First-principles data

orthorhombic K4Cu4S5 [Cmmm, #65]
functional: DFT (r2SCAN)
S p contribution to the DOS at the Fermi level: 62 %

trigonal Pb3NbS6 [P-31c, #163]
functional: DFT (r2SCAN)
S p contribution to the DOS at the Fermi level: 73 %